[HSE06 ΔSCF on r2SCAN+rVV10 geometries] hydroxylated m-ZrO2(-111) at a bridging OH coverage of 4.5 nm⁻², surface Zr atom (bonded to 6 O; 1.8 Å below the adsorbate-free surface's top heavy atom) beside reacted Hf(NEt2)4 (turned into C16H41HfN4 (with H from the slab, on O)), adsorption density 0.56 nm⁻² (remark: its lab check passed, but had no case like this; other products may be lower; less sure for a transition metal in a compound): core-level Zr 3d5/2 binding-energy shift (relative to the substrate's own line) = 0.09 eV